Computed values

Rh3Ni2 (space group C2/m) / MACE-MPA-0 (machine-learned potential) / formation energy from the elements 0.0 eV atom⁻¹
ZnTe (zinc telluride), slab model of the (10-10) surface, thickness ≈ 7 Å, Se substituted for the outermost Te / DFT-PBEsol / conduction band minimum below the vacuum level 3.9 eV
hcp Zn (space group P63/mmc) / DFT-PBE / density of states N(E) averaged over approximately EF ± 0.4 eV 0.207 states/eV per atom
LaBiAl2O6 (space group I-42m), (100) surface, 8.1 Å film / DFT (LDA) / conduction band minimum below the vacuum level 4.1 eV